Computed values

| Crystal | System | Theory | Remark | Result |
|---|---|---|---|---|
| an isolated pair of neutral Ni and Tl atoms | lowest electronic state found, head-on collision, by centre-of-mass energy | scalar-relativistic CCSD(T) | not checked against measurements | minimum interatomic separation R_min in a collision at 300 eV 0.897 angstrom |
| single gas-phase pair of neutral He and Si atoms | lowest electronic state found, head-on collision, vs. center-of-mass energy | scalar-relativistic ωB97M-V | not checked against measurements | minimum interatomic separation R_min in a collision at 1000 eV 0.1648 angstrom; minimum interatomic separation R_min in a collision at 3000 eV 0.0822 angstrom |
| an isolated pair of neutral W and Tl atoms | lowest electronic state found, head-on collision, by centre-of-mass energy | scalar-relativistic Hartree-Fock | not checked against measurements | minimum interatomic separation R_min in a collision at 300 eV 1.030 angstrom; minimum interatomic separation R_min in a collision at 1000 eV 0.783 angstrom; minimum interatomic separation R_min in a collision at 3000 eV 0.590 angstrom |
| single gas-phase pair of neutral Ti and Ru atoms | lowest electronic state found, head-on collision, vs. center-of-mass energy | scalar-relativistic r2SCAN | not checked against measurements; r2SCAN's free Ti atom has a configuration that isn't the lowest in CCSD(T) | minimum interatomic separation R_min in a collision at 1 eV 1.466 angstrom; minimum interatomic separation R_min in a collision at 3 eV 1.429 angstrom; minimum interatomic separation R_min in a collision at 10 eV 1.338 angstrom; minimum interatomic separation R_min in a collision at 30 eV 1.198 angstrom; minimum interatomic separation R_min in a collision at 100 eV 0.994 angstrom |
| single gas-phase pair of neutral Cl and Sc atoms | lowest electronic state found, head-on collision, vs. center-of-mass energy | scalar-relativistic ωB97M-V | not checked against measurements | minimum interatomic separation R_min in a collision at 1000 eV 0.4625 angstrom; minimum interatomic separation R_min in a collision at 3000 eV 0.3012 angstrom |
| single gas-phase pair of neutral B and Tc atoms | lowest electronic state found, head-on collision, vs. center-of-mass energy | scalar-relativistic PBE0 | not checked against measurements | minimum interatomic separation R_min in a collision at 1 eV 1.323 angstrom; minimum interatomic separation R_min in a collision at 3 eV 1.273 angstrom; minimum interatomic separation R_min in a collision at 10 eV 1.161 angstrom; minimum interatomic separation R_min in a collision at 30 eV 1.002 angstrom; minimum interatomic separation R_min in a collision at 100 eV 0.783 angstrom; minimum interatomic separation R_min in a collision at 300 eV 0.578 angstrom |
| single gas-phase pair of neutral B and Al atoms | lowest electronic state found, head-on collision, vs. center-of-mass energy | scalar-relativistic Hartree-Fock | not checked against measurements | minimum interatomic separation R_min in a collision at 1 eV 1.569 angstrom; minimum interatomic separation R_min in a collision at 3 eV 1.460 angstrom; minimum interatomic separation R_min in a collision at 10 eV 1.253 angstrom; minimum interatomic separation R_min in a collision at 30 eV 0.953 angstrom; minimum interatomic separation R_min in a collision at 100 eV 0.643 angstrom; minimum interatomic separation R_min in a collision at 300 eV 0.441 angstrom |
| single gas-phase pair of neutral Be and Cu atoms | lowest electronic state found, head-on collision, vs. center-of-mass energy | scalar-relativistic ωB97M-V | not checked against measurements | minimum interatomic separation R_min in a collision at 1000 eV 0.2946 angstrom; minimum interatomic separation R_min in a collision at 3000 eV 0.1792 angstrom |
| single gas-phase pair of neutral P and Cu atoms | lowest electronic state found, head-on collision, vs. center-of-mass energy | scalar-relativistic MP2 | not checked against measurements | minimum interatomic separation R_min in a collision at 1 eV 1.599 angstrom; minimum interatomic separation R_min in a collision at 3 eV 1.514 angstrom; minimum interatomic separation R_min in a collision at 10 eV 1.347 angstrom; minimum interatomic separation R_min in a collision at 30 eV 1.135 angstrom; minimum interatomic separation R_min in a collision at 100 eV 0.884 angstrom; minimum interatomic separation R_min in a collision at 300 eV 0.685 angstrom |
| an isolated pair of neutral Ar and Os atoms | lowest electronic state found, head-on collision, by centre-of-mass energy | scalar-relativistic r2SCAN | not checked against measurements; lacks spin-orbit coupling, which matters here | minimum interatomic separation R_min in a collision at 1 eV 2.219 angstrom; minimum interatomic separation R_min in a collision at 3 eV 1.933 angstrom; minimum interatomic separation R_min in a collision at 10 eV 1.619 angstrom; minimum interatomic separation R_min in a collision at 30 eV 1.353 angstrom; minimum interatomic separation R_min in a collision at 100 eV 1.073 angstrom |
| single gas-phase pair of neutral Ba and Ta atoms | lowest electronic state found, head-on collision, vs. center-of-mass energy | scalar-relativistic MP2 | not checked against measurements; lacks spin-orbit coupling, which matters here | minimum interatomic separation R_min in a collision at 10 eV 1.799 angstrom; minimum interatomic separation R_min in a collision at 30 eV 1.561 angstrom; minimum interatomic separation R_min in a collision at 100 eV 1.273 angstrom |
| single gas-phase pair of neutral I and Xe atoms | lowest electronic state found, head-on collision, vs. center-of-mass energy | scalar-relativistic LDA | not checked against measurements | minimum interatomic separation R_min in a collision at 1 eV 2.548 angstrom; minimum interatomic separation R_min in a collision at 3 eV 2.326 angstrom; minimum interatomic separation R_min in a collision at 10 eV 2.014 angstrom; minimum interatomic separation R_min in a collision at 30 eV 1.691 angstrom; minimum interatomic separation R_min in a collision at 100 eV 1.335 angstrom; minimum interatomic separation R_min in a collision at 300 eV 1.032 angstrom |
| single gas-phase pair of neutral As and Bi atoms | lowest electronic state found, head-on collision, vs. center-of-mass energy | scalar-relativistic r2SCAN | not checked against measurements; lacks spin-orbit coupling, which matters here | minimum interatomic separation R_min in a collision at 1 eV 1.915 angstrom; minimum interatomic separation R_min in a collision at 3 eV 1.842 angstrom; minimum interatomic separation R_min in a collision at 10 eV 1.683 angstrom; minimum interatomic separation R_min in a collision at 30 eV 1.468 angstrom; minimum interatomic separation R_min in a collision at 100 eV 1.192 angstrom |
| single gas-phase pair of neutral Ni and Cd atoms | lowest electronic state found, head-on collision, vs. center-of-mass energy | scalar-relativistic MP2 | not checked against measurements | minimum interatomic separation R_min in a collision at 1 eV 1.991 angstrom; minimum interatomic separation R_min in a collision at 3 eV 1.844 angstrom; minimum interatomic separation R_min in a collision at 100 eV 1.089 angstrom; minimum interatomic separation R_min in a collision at 300 eV 0.844 angstrom |
| single gas-phase pair of neutral O and Tl atoms | lowest electronic state found, head-on collision, vs. center-of-mass energy | scalar-relativistic r2SCAN | not checked against measurements; lacks spin-orbit coupling, which matters here | minimum interatomic separation R_min in a collision at 1 eV 1.534 angstrom; minimum interatomic separation R_min in a collision at 3 eV 1.476 angstrom; minimum interatomic separation R_min in a collision at 10 eV 1.348 angstrom; minimum interatomic separation R_min in a collision at 30 eV 1.174 angstrom; minimum interatomic separation R_min in a collision at 100 eV 0.937 angstrom; minimum interatomic separation R_min in a collision at 300 eV 0.716 angstrom |
| single gas-phase pair of neutral H and Mg atoms | lowest electronic state found, head-on collision, vs. center-of-mass energy | scalar-relativistic CCSD(T) | not checked against measurements | minimum interatomic separation R_min in a collision at 1000 eV 0.0998 angstrom |
| single gas-phase pair of neutral La and Ta atoms | lowest electronic state found, head-on collision, vs. center-of-mass energy | scalar-relativistic PBE0 | not checked against measurements; lacks spin-orbit coupling, which matters here | minimum interatomic separation R_min in a collision at 1 eV 1.910 angstrom; minimum interatomic separation R_min in a collision at 3 eV 1.843 angstrom; minimum interatomic separation R_min in a collision at 10 eV 1.698 angstrom; minimum interatomic separation R_min in a collision at 30 eV 1.507 angstrom; minimum interatomic separation R_min in a collision at 100 eV 1.248 angstrom; minimum interatomic separation R_min in a collision at 300 eV 1.002 angstrom |
| single gas-phase pair of neutral F and I atoms | lowest electronic state found, head-on collision, vs. center-of-mass energy | scalar-relativistic PBE0 | not checked against measurements | minimum interatomic separation R_min in a collision at 1000 eV 0.4888 angstrom; minimum interatomic separation R_min in a collision at 3000 eV 0.3216 angstrom |
| single gas-phase pair of neutral He and Ga atoms | lowest electronic state found, head-on collision, vs. center-of-mass energy | scalar-relativistic PBE0 | not checked against measurements | minimum interatomic separation R_min in a collision at 1 eV 1.717 angstrom; minimum interatomic separation R_min in a collision at 3 eV 1.380 angstrom; minimum interatomic separation R_min in a collision at 10 eV 1.063 angstrom; minimum interatomic separation R_min in a collision at 30 eV 0.817 angstrom; minimum interatomic separation R_min in a collision at 100 eV 0.569 angstrom; minimum interatomic separation R_min in a collision at 300 eV 0.3748 angstrom |
| single gas-phase pair of neutral Ti and Ga atoms | lowest electronic state found, head-on collision, vs. center-of-mass energy | scalar-relativistic r2SCAN | not checked against measurements | minimum interatomic separation R_min in a collision at 300 eV 0.742 angstrom; minimum interatomic separation R_min in a collision at 1000 eV 0.525 angstrom; minimum interatomic separation R_min in a collision at 3000 eV 0.3641 angstrom |
| single gas-phase pair of neutral As and Ag atoms | lowest electronic state found, head-on collision, vs. center-of-mass energy | scalar-relativistic r2SCAN | not checked against measurements | minimum interatomic separation R_min in a collision at 1000 eV 0.638 angstrom; minimum interatomic separation R_min in a collision at 3000 eV 0.4599 angstrom |
| single gas-phase pair of neutral Na and Mg atoms | lowest electronic state found, head-on collision, vs. center-of-mass energy | scalar-relativistic MP2 | not checked against measurements | minimum interatomic separation R_min in a collision at 1000 eV 0.3366 angstrom; minimum interatomic separation R_min in a collision at 3000 eV 0.2038 angstrom |
| single gas-phase pair of neutral Rb and Re atoms | lowest electronic state found, head-on collision, vs. center-of-mass energy | scalar-relativistic CCSD(T) | not checked against measurements; lacks spin-orbit coupling, which matters here; less sure, as one determinant describes the pair poorly | minimum interatomic separation R_min in a collision at 1 eV 2.518 angstrom; minimum interatomic separation R_min in a collision at 3 eV 2.132 angstrom |
| single gas-phase pair of neutral F and Kr atoms | lowest electronic state found, head-on collision, vs. center-of-mass energy | scalar-relativistic r2SCAN | not checked against measurements | minimum interatomic separation R_min in a collision at 1 eV 1.800 angstrom; minimum interatomic separation R_min in a collision at 3 eV 1.609 angstrom; minimum interatomic separation R_min in a collision at 10 eV 1.346 angstrom; minimum interatomic separation R_min in a collision at 30 eV 1.101 angstrom; minimum interatomic separation R_min in a collision at 100 eV 0.861 angstrom; minimum interatomic separation R_min in a collision at 300 eV 0.654 angstrom |